Calculated properties

We ran r2SCAN ΔSCF on r2SCAN+rVV10 geometries on a Si atom (in ClH2Si; bonded to 2 H and Cl, and to N of the surface) of the adsorbed product of the step N-H* + SiH2Cl2 → N-SiH2Cl* + HCl on fully NH-covered TiN(111), with NH on the N sites that continue the bulk lattice (1.08 nm⁻² coverage) (remark: not checked against measurements; an idealized termination; the product may have lower forms) and found that its work-function-corrected Si 2p3/2 BE shift (adsorbate-free surface Φ added) relative to Si coordinated by 2 H and 2 Cl in gas-phase SiH2Cl2 is -4.71 eV, its Si 2p3/2 initial-state CLS (vs. Si bonded to 2 H and 2 Cl in gas-phase SiH2Cl2, adsorbate-free surface work function added) is -2.37 eV and its final-state (screening) part of the Si 2p3/2 shift (relative to Si bonded to 2 H and 2 Cl in gaseous SiH2Cl2, after adding the adsorbate-free surface's work function) is -2.34 eV.

When a Si atom (in CH3Si; bonded to C, and to 4 Mo of the surface) of reacted SiMeCl3 (split into CH3Si (on Mo) and 3 × Cl (on Mo)) on bare Mo(110) surface (0.89 nm⁻² coverage) is calculated with r2SCAN ΔSCF on r2SCAN+rVV10 geometries (remark: not checked against measurements; other products may be lower), the core-level Si 2p3/2 binding-energy shift (relative to Si bonded to C and 3 Cl in gaseous SiMeCl3, after adding the adsorbate-free surface's work function) is -5.80 eV, the initial-state part of the Si 2p3/2 shift (relative to Si bonded to C and 3 Cl in gaseous SiMeCl3, after adding the adsorbate-free surface's work function) is -2.33 eV and the final-state (screening) part of the Si 2p3/2 shift (relative to Si bonded to C and 3 Cl in gaseous SiMeCl3, after adding the adsorbate-free surface's work function) is -3.47 eV.